DFT results

At the hybrid DFT (HSE06) level, tetragonal Np2Ni2In [P4/mbm] (remark: not the ground state) shows a magnetization M of 1.58 Bohr magnetons per atom. At the hybrid DFT (HSE06) level, a (11-20) slab of rhombohedral RbLaSe2 [R-3m] (17.6-Å-thick slab) shows a surface energy per unit area of 0.55 J/m2.